Task: estimate the DFT-r2SCAN result for Li2ZnGe [P63/mmc].
Answer: density 3.90 g/cm³, energy above competing phases -41 meV/atom, cohesive energy 2.51 eV/atom and states at Fermi level 0.08 per eV per atom
Measurements on Li2ZnGe (low-temperature β, Li2ZnSi type, P-3m1) find a density of 3.77 g/cm³ (X-ray density, X-ray diffraction).

Q: What does r2SCAN+rVV10 give for ZrBrCl [P-3m1]?
A: The volume is 23.1 Å³/atom.

Task: estimate the G₀W₀@r2SCAN result for Sc2MoO6 [P-31m].
Answer: calculated excess of the least direct gap over the band gap by G0W0, before the exciton 0.00 eV

Task: estimate the r2SCAN with spin-orbit coupling result for Sr2Pb2TeBr6 [Imm2].
Answer: spin splitting at the valence edge in r2SCAN 178 meV, spin splitting at the conduction edge in r2SCAN 178 meV, Rashba coefficient of the conduction edge in r2SCAN 1.00 eV Å and valley splitting of the valence edge in r2SCAN 178 meV

Q: What does DFT-r2SCAN give for Hg2Mo2O7 [P-1]?
A: The calculated Kane energy of the transition across the least direct gap is 0.04 eV.

Q: What does DFT-r2SCAN give for antiperovskite Ni3CdC [Pm-3m]?
A: The density is 8.92 g/cm³, the energy above competing phases is 27 meV/atom, the cohesive energy is 4.51 eV/atom and the states at Fermi level is 0.88 per eV per atom.

Q: What does an independent-particle absorption spectrum (r2SCAN+D4, shifted to HSE06's gap) give for NbOCl2 [C2]?
A: The electronic permittivity by independent particles is 5.04, the long-wave birefringence by independent particles is 0.484, the long-wave refractive index by independent particles is 2.24 and the calculated height of the onset of absorption above the band gap is 0.19 eV.

Q: What does DFT-r2SCAN give for SrTh2N2F4 [I4/mmm]?
A: The volume is 16.1 Å³/atom.

Q: What does DFT-r2SCAN give for Si3O4NF [Cm]?
A: The volume is 13.1 Å³/atom.

Q: What does PBE, averaged at 300 K give for YSeI [Pmmn]?
A: The mean hole mass is 0.73 mₑ.

Task: estimate the r2SCAN+rVV10 result for TlSbPo2 [R-3m].
Answer: volume 35.2 Å³/atom

Q: What does PBEsol, harmonic give for ScPd2Ge2 [I4/mmm] (element: Ge)?
A: The lowest optical phonon at Γ (negative if imaginary) by PBEsol is 89 cm⁻¹, the highest phonon at Γ without the LO shift by PBEsol is 304 cm⁻¹, the lowest phonon among the waves that double the cell (negative if imaginary) by PBEsol is 29 cm⁻¹, the most imaginary phonon (negative, or 0 if there is none) by PBEsol is 0 cm⁻¹, the top of the phonon spectrum by PBEsol is 311 cm⁻¹ and the mean phonon frequency by PBEsol is 151 cm⁻¹.